Computed values

BaPd2Ge3 (space group No. 63) / r²SCAN / bandwidth of hyperbolic dispersion: 0.00 eV / average interband contribution to Im(ε) in the 800–2500 nm range: 42